DFT results

Ru2 cluster on a (101)-oriented α-cristobalite SiO2 substrate with an areal density of 4.9 Si-CH3/nm², most stable configuration found, no reaction with the surface by PBEsol (remark: the same calculation in r2SCAN+rVV10 missed its lab check; rests on an intact structure that is metastable against reacting with the surface; its magnetic state differs between methods; the flat form isn't level) → E_b = [n E_adatom/slab − E_cluster/slab − (n − 1) E_slab]/n 0.93 eV, ΔE for detaching one adatom to infinite separation on the surface 1.85 eV, ΔE per atom relative to bulk metal 5.26 eV, binding energy per atom relative to free atoms (positive = bound) 2.51 eV